When bulk GaTe (C2/m) is measured, the band gap is 1.69 eV (298 K). The (110) surface plane of NaCl-type gallium monotelluride (10.2 Å film) was studied in HSE, where its computed E<sub>gap</sub> equals 0.0 eV.

Within r²SCAN, neutral V<sub>Ag</sub> in cubic AgCu<sub>4</sub>Sn (F-43m, No. 216) (24-atom cell) is found to have an electronic density of states near the Fermi level (within about 0.4 eV) of 0.387 states/eV per atom.

Within GGA-PBEsol, neutral Nb<sub>V</sub> (site 2 of 3) in trigonal CNbV (P3m1, No. 156) (36-atom cell, from the pure elements) is found to have an energy of formation of 0.0 eV.

Within r2SCAN+SOC, the (11-20) surface plane of rhombohedral CuIn<sub>4</sub>Pt<sub>2</sub> (R-3m, No. 166) (8.6 Å film) is found to have an electronic density of states near the Fermi level (within about 0.2 eV) of 0.423 states/eV per atom.